Simulation summary

Compound, Case, Method, Remark, Result
ferroelectric orthorhombic hafnium(IV) oxide, "Br interstitial (Br_i), in the lowest form on its migration path", r2SCAN, a rival form or path lies close; not checked against measurements, "defect relaxation volume in charge state +1 at EF = E_VBM 19.4 Å^3; relaxation volume of the defect with charge +1, electron chemical potential at the CBM 21.2 Å^3"
amorphous Si52N56H16 (a model of Si-rich SiN:H at 13 at.% H concentration), "reaction Si-N + H2O → Si-OH + H-N of one molecule with one Si-N bond, at one 1.78 Å bond picked for a low transition state, with the attacked Si bonded to 3 N and 1 Si, and the leaving N to 3 Si at angles of 103° and 113° to the bond", r2SCAN+rVV10, this method missed its lab check on reaction energies; the glass is a bond-switching model, E(product) − E(empty glass) − E(free molecule) -0.96 eV